PBE+D3(BJ) predicts that trigonal Ge2S3Se (#156) has a mean atomic volume of 20.0 Å³/atom.
PET-MAD-S 1.6 (machine-learned potential) gives LaSc2S4Br (P4/mmm) a mean atomic volume of 29.7 Å³/atom.
MACE-MPA-0 (machine-learned potential) predicts that Pb2SnSe3 (Pmmm) (at 4.5 GPa) has a mean atomic volume of 24.1 Å³/atom.
GGA-PBE gives WRuCo6 (P-6m2) a mean atomic volume of 11.5 Å³/atom.
GGA-PBE gives hexagonal SiSn (#186) a mean atomic volume of 27.9 Å³/atom.
GGA-PBE gives orthorhombic HfZrO4 (#59) (+3% axial strain in the [010] direction) a mean atomic volume of 11.5 Å³/atom.
SevenNet-l3i5 (machine-learned potential) gives Hf2Ti2CN3 (R-3m) (+1.5% uniaxial strain along [0001]) a mean atomic volume of 11.0 Å³/atom.
LDA gives tetragonal Pd3Bi2AlI2 (#119) a mean atomic volume of 23.9 Å³/atom.
MACE-MPA-0 (machine-learned potential) predicts that CsCl-type CuZr has a mean atomic volume of 17.5 Å³/atom.
PBE+D3(BJ) predicts that monoclinic AgInCl4 (#12) ((100) plane strained biaxially by -0.75%) has a mean atomic volume of 24.8 Å³/atom.
PET-OMat-S (machine-learned potential) gives stannite-type Cu2ZnGeTe4 ((001) plane strained biaxially by +1.6%) a mean atomic volume of 28.4 Å³/atom.
Stillinger-Weber (force field) gives Zn3SSeTe (P3m1) a mean atomic volume of 23.9 Å³/atom.
PBE+U gives triclinic BaNi2Cr2O8 (#1) a mean atomic volume of 13.0 Å³/atom.
PBE+D3(BJ) gives hexagonal Ga2SeS (#187) a mean atomic volume of 23.2 Å³/atom.
SevenNet-l3i5 (machine-learned potential) predicts that PdAu3 (C2/m) (+2.4% biaxial strain in the (100) plane) has a mean atomic volume of 17.7 Å³/atom.
r²SCAN gives WMo2N3 (Cmc21) (-0.75% biaxial strain in the (001) plane) a mean atomic volume of 9.9 Å³/atom.